bare β-Ga2O3(010), surface Ga atom (bonded to 5 O; 1.7 Å below the adsorbate-free surface's top heavy atom) beside reacted SiF4 (split into F3Si (on Ga and O) and F (on Ga)), coverage 0.73 per nm²; HSE06 ΔSCF on r2SCAN+rVV10 geometries (remark: its lab check passed, but had no case like this; the surface is metastable, as it has a lower form; other products may be lower); core-level Ga 2p3/2 binding-energy shift (relative to the substrate's own line): 0.81 eV